Computed values

We ran r2SCAN on Ga at the fcc Al Σ5 (310)[001] symmetric tilt GB (solute coverage of one atom per 1.01 nm²) (remark: not checked against measurements) and found that its ΔE_seg,FS from substitutional bulk Al, minimum-energy site on either fracture surface, negative if bound is -0.57 eV.
We ran binary-encounter-Bethe (BEB) theory on G0W0 levels//ωB97X-D3(BJ) on gaseous SiF3(NH3) (name: amminetrifluorosilicon) (remark: not checked against measurements) and found that its total EI cross section (10 eV) is 0.151 Å², its total EI cross section (12 eV) is 0.331 Å², its total EI cross section (15 eV) is 0.643 Å², its total EI cross section (20 eV) is 2.06 Å², its total EI cross section (30 eV) is 4.95 Å² and its total EI cross section (50 eV) is 7.89 Å².
When an Al–S defect pair (Al_Si–S_O) in alpha-quartz SiO₂ (charge +2, spin 1/2, about C1 symmetry, nucleus: Al with 4 O at 1.66 to 1.92 Å and 1 Si at 2.62 Å, part of the defect, 3.57 Å from the atom with the most spin) is calculated with DD-PBE0 on HSE06 geometries (remark: the isotropic part lacks core polarization), the ²⁷Al isotropic hyperfine coupling constant is -1.23 MHz and the ²⁷Al anisotropic hyperfine constant b (A∥ = a + 2b) is 0.50 MHz.
We ran HSE06 on oxygen vacancy near the interface of germanium (001) with GeO₂ (2.1 Å into the amorphous GeO2 from interface 1, total charge 0, reaction: Ge-Ge + H2O → Ge-OH + H-Ge) (remark: one path at one site in one model; r2SCAN's zero-point terms may not suit the hybrids; not checked against measurements) and found that its apparent activation energy relative to the separated neutral site and gas-phase H₂O is 1.91 eV.